First-principles data

## methylated amorphous SiO2 (a model of SiOCH), with 2.8 Si-CH3 and 1.4 OH per nm², reaction [C3H8Si]H* + RuO4 → [C3H8Si]ORuO2(OH)* at a full inhibitor layer of (dimethylamino)trimethylsilane (bound by SiMe3(NMe2) + H* → SiC3H9* + C2H7N; 0.7 per nm²), 1.45 nm² cell, gas at 10 Pa
transition-state theory on HSE06-D3(BJ)//r2SCAN+rVV10 results
remark: not checked against measurements; an unconfirmed saddle; one patch of a glass that a learned potential made; the slab may have a lower form; with estimated vibrations
E<sub>a</sub>(from adsorbed state, 250 °C) in the Arrhenius rate law: 1.24 eV
log10 k<sub>fwd</sub> (k<sub>fwd</sub> in s⁻¹, adsorbed reactant) at 250 °C: -0.2
decadic logarithm of the reverse reaction rate constant, k in s⁻¹, at 250 °C: -7.5
log10 of the gross forward rate per site in s⁻¹ at 250 °C, not corrected for the reverse reaction: -5.8